## TaPd2 in Immm, orthorhombic, 300 K
r2SCAN results
remark: metallic, and in good metals electrons carry most of the heat; the lattice part leaves out scattering by electrons, so may be too high
κel at 300 K from the Wiedemann–Franz relation: 47 W/(m·K)
κ_lat: 11 W/(m·K)
lattice thermal conductivity without isotope scattering: 11 W/(m·K)
κ_lat (grain size 100 nm): 8.2 W/(m·K)
phononic thermal diffusivity: 4.2 mm²/s
volumetric heat capacity at constant volume: 2.56 MJ/(m³ K)
heat-capacity-weighted anharmonic linewidth-to-frequency ratio in percent: 0.89